Calculated properties

DFT (r2SCAN) run on K2HSI (space group P2_1/m, #11) finished: frequency of the lowest Γ-point optical mode (negative values denote imaginary frequencies) = 36.21 cm⁻¹, ε∞ (isotropic average) = 2.724, zero-frequency electronic refractive index (directional average) = 1.651
BLYP run on SiSn (space group I213) finished: DOS within ~0.4 eV of EF = 0.386 states/eV per atom